{"formula": "amorphous HfO2 surface with F at an areal density of 6.7 atoms/nm²", "case": "surface Hf atom (bonded to 3 O and 3 F, and to O of the adsorbate; 2.7 Å below the adsorbate-free surface's top heavy atom) beside intact adsorbed MeOH, coverage 0.84 per nm²", "xc": "r²SCAN ΔSCF on r²SCAN+rVV10 geometries", "remark": "its lab check passed, but had no case like this; one small patch, and a learned potential made the glass; the surface is metastable, as it has a lower form; its calibration, in a metal, may not carry over; a bond of the surface opens; less sure for a transition metal in a compound", "Hf 4f7/2 BE (vs. E_vac of the adsorbate-free surface, one-point calibration to experiment) [eV]": 22.57}